Simulation summary

1. LiGe3AsTe5(11-20) (No. 160): HSE06, as a correction to r2SCAN+rVV10 (remark: a learned potential puts a cut that couldn't be used 0.07 J/m² lower) ionisation potential at the HSE06 level 4.59 eV, hybrid-functional (HSE06) electron affinity at the most stable facet 4.00 eV
2. lead sesquioxide(100) (No. 14): HSE06, as a correction to r2SCAN+rVV10 ionisation potential at the HSE06 level 5.90 eV, E_vac − EC (HSE06) 3.88 eV
3. MgHg2Cd2Te5 (I-4m2), (100) surface: HSE06, as a correction to r2SCAN+rVV10 ionisation potential at the HSE06 level 5.49 eV, E_vac − EC (HSE06) 4.34 eV
4. Ag2SnSeS2(100) (No. 36): HSE06, as a correction to r2SCAN+rVV10 ionisation potential at the HSE06 level 5.84 eV, hybrid-functional (HSE06) electron affinity at the most stable facet 4.70 eV